DFT results

Within DFT-r2SCAN, RhCo2Ni (#156) is found to have a magnetic moment per atom of 1.26 μ_B/atom.
Cu3Fe3SSe5 (P3m1) (+3% biaxial strain in the (0001) plane) was studied in DFT (LDA), where its mean density of states in a window of roughly ±0.4 eV centred on EF equals 0.798 states/eV per atom, its spin polarisation near the Fermi level equals -30.10 % and its maximum local spin moment equals 3.029 μB.